First-principles data

crystal	space group	case	lab value	functional	remark	result
AgRhO2 (10-10) surface	No. 194	13.2 Å film	-	MACE-MPA-0+D3(BJ) (machine-learned potential)	-	surface energy 1.18 J/m2
CoCu (11-20) surface	No. 187	4.9 Å film	-	PET-OMat-S (machine-learned potential)	-	surface energy 1.95 J/m2
layered hexagonal AlN (0001) surface	-	18.8 Å film	AlN (P63mc): ionisation energy 9.5 eV (air-exposed epitaxial film, unchanged after sputter and anneal, synchrotron ARUPS)	HSE06@PBE	-	ionization potential 5.90 eV
monoclinic HfO2 (010) surface	-	10.3 Å film	-	r2SCAN meta-GGA	-	mean distance to the nearest neighbour 2.019 Å; distance between the film's outermost nuclei 9.306 Å; shortest distance between two atoms 1.904 Å
ordered Sn2.5Ge0.5N4	No. 6	-	-	revPBE	doubtful: it includes the strain energy of another functional's geometry	energy of mixing from Sn3N4 and Ge3N4 in the P63/m structure 28.81 meV/atom
ordered WGe0.75Si1.25	No. 8	vanadium-for-tungsten substitution (site 2 of 4), 1 in 12	-	PET-OMAD-S (machine-learned potential)	-	substitution energy -0.55 eV
AlBN2	-	film, in (11-20) orientation,, about 7 Å thick, with Sb for the outermost N	-	HSE06@PBE	-	theoretical band gap 1.84 eV
wurtzite CdTe	P63mc	(10-10) surface, 3.9 Å film	-	DFT-LDA	-	mean distance to the nearest neighbour 2.721 Å; distance between the film's outermost nuclei 2.049 Å; shortest distance between two atoms 2.721 Å
Sn2PtS6	No. 164	neutral sulfur-on-tin antisite defect, 36-atom cell	-	PBE+D3(BJ)	-	mean outward shift of the defect site's first shell of neighbours -0.095 Å; largest shift of a host atom 0.124 Å
MoSeTe	No. 187	arsenic-for-selenium substitution, 1 in 8	-	HSEsol	doubtful	net spin moment of the cell 0.000 μB; largest spin moment on one atom 0.000 μB
TiTaAl6	No. 123	-	-	DFT-LDA	-	density of states within about 0.4 eV of the Fermi level 0.317 states/eV per atom
ordered In0.5Ga0.5As0.5Sb0.5	No. 160	-	-	DFT-LDA	-	lattice constant a 4.269 Å; lattice constant c 21.16 Å
D023 ZrAl3	-	tantalum-for-zirconium substitution, 12.5% Ta	-	r2SCAN meta-GGA	-	lattice constant a 3.980 Å; lattice constant c 17.15 Å; mean distance from the doped site to its 12 nearest neighbours 2.862 Å; change in volume per atom -1.290 %
InGaMgO4 (11-20) surface	No. 160	8.4 Å film	-	DFT (PBEsol)	-	mean distance to the nearest neighbour 1.956 Å; distance between the film's outermost nuclei 6.925 Å; shortest distance between two atoms 1.849 Å
SrHBr (100) surface	No. 129	12.5 Å film	-	PBE+D3	doubtful: it includes the strain energy of another functional's geometry	surface energy 0.61 J/m2
BeMgO2	P3m1	neutral Be-on-Mg antisite, 36-atom cell, from the pure elements	-	DFT (PBE)	-	formation energy -0.51 eV
Ti3Co3GeSi2	No. 157	nickel-for-silicon substitution, 1 in 6	-	TPSS	doubtful: the average over energy may be far from the value at the Fermi level itself, and can even change the other way	density of states within about 0.4 eV of the Fermi level 0.743 states/eV per atom
VWN2	Pmm2	Sn substituting for W, 12.5% Sn	-	DFT (PBE)	doubtful: the average over energy may be far from the value at the Fermi level itself, and can even change the other way	density of states within about 0.4 eV of the Fermi level 0.420 states/eV per atom
Si5C3	No. 215	-	-	PET-OMAD-S (machine-learned potential)	-	shear modulus (Hill average) 106.8 GPa; Young's modulus (Hill average) 261.8 GPa; elastic constant C11 259.8 GPa; elastic constant C12 109.2 GPa; elastic constant C44 134.9 GPa; Poisson's ratio (Hill average) 0.226
cubic ReO3	No. 221	tantalum-for-rhenium substitution, 25% Ta	-	r2SCAN meta-GGA	doubtful	change in volume per atom 2.596 %
SnSi5N8	Pm	-	-	r2SCAN meta-GGA	-	mean distance from Si to its 4 nearest neighbours 1.752 Å
MgZnO2	P4/mmm	-	-	DFT (PBEsol)	-	volume 9.6 Å³/atom
ordered Ta0.5Nb1.5Mo	No. 164	-	-	DFT (PBEsol)	-	density 10.84 g/cm³; mean distance to the nearest neighbour 2.752 Å; lattice constant a 4.566 Å; lattice constant c 5.529 Å; mean distance from Ta to its 8 nearest neighbours 2.794 Å; mean distance from Mo to its 8 nearest neighbours 2.781 Å
ordered In0.5Ga0.5S0.5Se0.5	-	neutral selenium vacancy in a sheet, 36-atom cell	-	optB86b-vdW	doubtful	electron affinity 4.83 eV